{"formula": "Pt3Ta5", "sg": "Cmmm, orthorhombic", "xc": "DFT-r2SCAN", "Ta 5d partial density of states at the Fermi level per eV per Ta atom": 0.87, "Pt 5d partial density of states at the Fermi level per eV per Pt atom": 0.29}
{"formula": "Fe3Pt2Rh", "sg": "P4/mmm, tetragonal", "xc": "DFT-r2SCAN", "Fe 3d partial density of states at the Fermi level per eV per Fe atom": 0.63, "Rh 4d partial density of states at the Fermi level per eV per Rh atom": 0.43, "Pt 5d partial density of states at the Fermi level per eV per Pt atom": 0.25}